Calculated properties

## 2H ε-GaSe, sheet, 2-layer-thick film
LDA+SOC results
electron affinity: 4.34 eV
experiment: GaSe (phase not stated): electron affinity 3.35 eV

## Hg2PBr [R3m], (11-20) surface, film 6.4 angstroms in thickness
GGA-PBEsol results
electron affinity: 3.99 eV

## LaOBiTe2 [P4/nmm], (110) surface, film 4.2 angstroms in thickness
GGA-PBEsol results
remark: doubtful: the cells may differ in a second way, such as a distortion that only some of them made, so their differences needn't come from the stated change
electron affinity: 4.13 eV

## Ge2SSe [P21/m], sheet, 2 layers
rev-vdW-DF2 results
electron affinity: 3.75 eV

## ordered Ge0.5Si0.5P, sheet
r²SCAN+rVV10 results
electron affinity: 3.98 eV

## ordered Sb2Se1.5Te1.5 [Pm], sheet, 1 ML
PBE+D3(BJ) results
electron affinity: 4.15 eV

## BiInSb2Te6 [Cm], sheet, 2 layers
PBE+D3(BJ) results
remark: doubtful
electron affinity: 4.52 eV

## LiGaO2 [Pna21], (010) surface, 9.6 Å film
GGA-PBEsol results
electron affinity: 3.71 eV

## SiGe [C2/c], (001) surface, 8.3 Å film, hydrogen-capped
DFT-LDA results
electron affinity: 3.68 eV

## skippenite (Bi2Se2Te), sheet, 3-layer-thick film
PBE+D3(BJ) results
electron affinity: 4.81 eV

## ordered Sn0.5Ge0.5O2 [Pmn21], (100) surface, film 4.6 angstroms in thickness
GGA-PBE results
electron affinity: 6.47 eV

## InS, sheet
optB86b-vdW results
electron affinity: 4.83 eV

## berndtite (SnS2) [P-3m1], sheet, 1 ML
HSE03 results
electron affinity: 5.02 eV
experiment: SnS2 (P-3m1): electron affinity 4.16 eV (single crystal, 300 K, slight surface contamination, possible band bending, XPS and IPES)

## Zn5S3Se2 [R3m], (11-20) surface, 7.7 Å film
PBE+D3 results
electron affinity: 3.27 eV

## wurtzite BN, (10-10) surface, film 6.6 angstroms in thickness
WC results
electron affinity: 1.39 eV
experiment: BN (cubic, F-43m): electron affinity -0.3 eV

## BP, (110) film, about 11 Å thick, with N for the outermost P
DFT-LDA results
electron affinity: 4.92 eV